First-principles data

## Hf4ZrSe10, sheet
DFT-PBEsol results
remark: doubtful: the result may have an error that comes from the set-up or the analysis
electron effective mass: 0.31 m_e

## orthorhombic CBr₃F (#62), at 6 GPa
TASK results
remark: doubtful
electron effective mass: 3.05 m_e

## tetragonal RbLiHgTe₂ (#119)
hybrid DFT (HSE06) results
electron effective mass: 0.15 m_e

## KCoO2 (P63/mmc)
DFT (r2SCAN) results
electron effective mass: 1.44 m_e

## orthorhombic SrSc₂O₄ (#40)
DFT-PBEsol results
electron effective mass: 0.54 m_e

## rhombohedral ScIn₃AlN₅ (#160)
DFT-PBEsol results
electron effective mass: 0.12 m_e

## chalcopyrite-type CuPN₂
GLLB-SC results
electron effective mass: 0.43 m_e

## monoclinic C₆H₆BFO₂ (#14)
DFT (r2SCAN) results
electron effective mass: 2.95 m_e

## rhombohedral Mg₅ZnSSe₅ (#146)
DFT (LDA) results
electron effective mass: 0.18 m_e

## trigonal BaPb₂Te₃ (#164), biaxially strained by +1% in the (0001) plane
AM05 results
electron effective mass: 0.18 m_e

## hexagonal Na₃Ba₃P₂Bi (#189), at 3 GPa
vdW-DF3-opt2 results
electron effective mass: 0.24 m_e

## monoclinic LiAgPb₂S₃ (#8)
rMS-RPBEl results
electron effective mass: 0.26 m_e

## monoclinic K₂CaSnO₄ (#10)
DFT (r2SCAN) results
electron effective mass: 0.36 m_e

## monoclinic PS₃F (#7)
DFT (r2SCAN) results
electron effective mass: 1.74 m_e

## triclinic C₇H₇ClN₂S (#2), at 2 GPa
DFT (LDA) results
remark: doubtful
electron effective mass: 2.42 m_e

## hexagonal SrNiO3 (P63/mmc), at 9 GPa
DFT-PBEsol results
electron effective mass: 1.08 m_e

## orthorhombic SO₂ (#41), at 3 GPa
EV93 results
electron effective mass: 2.15 m_e

## orthorhombic ZnGaF₅ (#71), uniaxial strain ∥ [100]: +3%
DFT-PBEsol results
electron effective mass: 0.42 m_e

## triclinic C₁₈H₄F₄N₄S₄ (#2), at 1 GPa
rVV10 results
remark: doubtful
electron effective mass: 1.70 m_e

## In2Sc3AlN6 (Pm)
HSE12s results
electron effective mass: 0.49 m_e

## monoclinic Cs₂SrSnGeTe₄ (#8), lattice fixed to that of Cs₂SrSnGeSe₄
DFT-PBEsol results
electron effective mass: 0.28 m_e

## monoclinic C₆H₁₈BGaO (#14), at 2 GPa
r2SCAN+D3(BJ) results
electron effective mass: 0.91 m_e

## BaLiBi (P63/mmc), +3.6% shear strain between [0001] and [1-100]
DFT (r2SCAN) results
remark: doubtful
electron effective mass: 0.37 m_e

## rhombohedral MgIn₂CdCl₆ (#146)
DFT (r2SCAN) results
electron effective mass: 0.50 m_e

## B8P6SbAs (Amm2), -3.6% uniaxial strain along [001]
DFT-PBEsol results
electron effective mass: 0.29 m_e

## cubic CuAlF₄ (#215), at 6 GPa
DFT (LDA) results
electron effective mass: 0.51 m_e

## monoclinic InAl₃As₂P₂ (#6)
DFT-PBEsol results
remark: doubtful
electron effective mass: 0.33 m_e

## rhombohedral SnC (#160)
DFT (r2SCAN) results
electron effective mass: 0.09 m_e

## triclinic PF₄ (#1), lattice fixed to that of AsF₄
r2SCAN+D3(BJ) results
remark: doubtful
electron effective mass: 1.70 m_e

## Ac2OH4 (R-3m)
DFT-PBEsol results
electron effective mass: 1.24 m_e

## InGaSSe, nanosheet
DFT-PBEsol results
electron effective mass: 0.30 m_e

## orthorhombic Be₂Zn₂STe₃ (#25), at 0.5 GPa
DFT (r2SCAN) results
electron effective mass: 0.35 m_e